DFT-LDA predicts that Nb$_\text{Ti}$ in half-Heusler TiPtGe (1 in 8) has a substitution energy of 1.64 eV.

DFT (PBEsol) predicts that neutral V$_\text{S}$ (site 4 of 7) in Mg$_{3}$Pb$_{5}$S$_{7}$Se (Cm, no. 8) (48-atom cell, from the pure elements) (remark: doubtful) has a formation energy of 3.51 eV.